1. Li3AuCl4 (space group R3m): r²SCAN (remark: doubtful) hole eff. mass (directional harmonic avg.) 4.549 m_0
2. InAl3As2Sb2 (space group Cm): GGA-PBEsol hole eff. mass (directional harmonic avg.) 0.173 m_0, VRH shear modulus G 29.10 GPa, aggregate Young's modulus Y (VRH) 74.71 GPa, νH 0.284, empirically estimated Vickers hardness 4.394 GPa, aggregate compressional wave velocity VP 4.621 km/s
3. ordered AlP₀.₈Sb₀.₂ (space group I4̄m2): PBEsol+D3(BJ) hole eff. mass (directional harmonic avg.) 0.369 m_0
4. KRhSe2 (space group P-3m1): r²SCAN hole eff. mass (directional harmonic avg.) 1.422 m_0
5. Al₂GaPO₇ (space group Cm): r²SCAN (remark: doubtful) hole eff. mass (directional harmonic avg.) 3.479 m_0
6. YAlO3 (space group P21/m): vdW-DF-C09 (remark: doubtful) hole eff. mass (directional harmonic avg.) 1.855 m_0
7. Ba₂MgSe₂I₂ (space group I4/mmm): GGA-PBEsol hole eff. mass (directional harmonic avg.) 0.683 m_0, VRH shear modulus G 15.85 GPa, aggregate Young's modulus Y (VRH) 40.98 GPa, C11 65.06 GPa, C12 21.65 GPa
8. MgZn₂Cd₃Se₃Te₃ (space group Cm): GGA-PBEsol (remark: doubtful: the gap is so narrow that the bands may be inverted) hole eff. mass (directional harmonic avg.) 0.149 m_0
9. K₃Ag₃P₂ (space group R3̄m): GAM hole eff. mass (directional harmonic avg.) 0.740 m_0
10. BSeF (space group P3m1): r2SCAN+D3(BJ) (remark: doubtful) hole eff. mass (directional harmonic avg.) 0.331 m_0
11. Na₄Cu₂PSb (space group Amm2): GGA-PBEsol hole eff. mass (directional harmonic avg.) 0.473 m_0, VRH shear modulus G 17.36 GPa, aggregate Young's modulus Y (VRH) 43.97 GPa, νH 0.266, aggregate compressional wave velocity VP 3.904 km/s
12. AgBSnO₄ (space group I4̄): GGA-PBEsol (remark: doubtful) hole eff. mass (directional harmonic avg.) 2.557 m_0